B4O3N2 (Fdd2), (100) surface
functional: r2SCAN
γ_surf: 3.1 J/m2

SrCuS₂O₆ (C2/c)
functional: r2SCAN
V/N: 13 A^3/atom

TcPbO₃ (R-3c)
functional: r2SCAN
max. atomic moment: 1.53 μB
volume magnetization μ_0M: 0.00 T
E(lowest non-FM order) − E(FM): -315 meV per magnetic atom

Y₂GeAs₃ (P-3m1)
functional: r2SCAN
exothermicity of the N₂ uptake reaction: 0.72 eV per molecule
relative mass taken up as N₂ in the first step: 2.9 %